compound & space group & case & experimental value & functional & result \\
\hline
Mo2N & R-3m & -1.5% biaxial strain in the (0001) plane & unstrained Mo2N (phase not stated): density = 9.46 g/cm³ & DFT-PBE & lattice constant a 2.857 Å; lattice constant c 15.14 Å; density 9.585 g/cm³; mean distance to the nearest neighbour 2.143 Å; shortest distance from N to its first shell of neighbours 2.143 Å; longest distance from N to its first shell of neighbours 2.143 Å \\
InB$_7$N$_8$ & No. 38 & - & - & rev-vdW-DF2 & lattice constant a 2.596 Å; lattice constant b 12.82 Å; lattice constant c 9.373 Å; density 3.222 g/cm³; mean distance to the nearest neighbour 1.482 Å \\
SnWS4 & P2/m & - & - & rev-vdW-DF2 & lattice constant a 5.561 Å; lattice constant b 3.455 Å; lattice constant c 6.579 Å; density 5.664 g/cm³; mean distance to the nearest neighbour 2.446 Å; β of the conventional cell 92.73 ° \\
Sr$_4$ScNbO$_8$ & No. 12 & - & - & DFT-PBE & lattice constant a 13.43 Å; lattice constant b 4.050 Å; lattice constant c 8.124 Å; density 4.862 g/cm³; mean distance to the nearest neighbour 2.149 Å; β of the conventional cell 107.7 ° \\